Computed values

We ran BEEF-vdW on the (110) surface of KAuC2 (P4/mmm) (12.0 Å film) and found that its theoretical smallest direct gap is 2.153 eV.
When neutral N in an interstitial position (N_i) in Al3PdLa3Si2 (No. 157) (27-atom cell, from the pure elements) is calculated with PET-OMat-S (machine-learned potential), the formation enthalpy is -1.52 eV.
When TcRbCs2O4 (No. 121) is calculated with SG4 (remark: doubtful), the reciprocal of the direction-averaged inverse hole effective mass is 5.240 mₑ.
When Rb2Cs2OAt2 (No. 139) is calculated with TASK, the m_e* is 0.36 mₑ.
When an Ag2SiAs2(1 1 0) slab (No. 122) (7.2 Å film) is calculated with MACE-MPA-0 (machine-learned potential), the surface formation energy is 0.41 J/m².
We ran hybrid DFT (HSE06) on Sc3Cu4Si2 (P-62m) and found that its average DOS within approximately ±0.2 eV of the Fermi level is 0.374 states/eV per atom.
When YNi2In (P63/mmc) is calculated with MACE-MPA-0 (machine-learned potential), the arithmetic mean of the Voigt and Reuss shear moduli is 34.95 GPa, the E_Hill is 90.74 GPa, the elastic stiffness constant C11 is 137.3 GPa, the elastic stiffness constant C12 is 75.72 GPa, the elastic stiffness constant C13 is 45.08 GPa and the elastic stiffness constant C33 is 93.47 GPa.
When the (10-10) surface of NaN3 (R-3m) (6.3 Å film) is calculated with DFT (LDA) (remark: doubtful: it includes the strain energy of another functional's geometry), the surface formation energy is 0.40 J/m².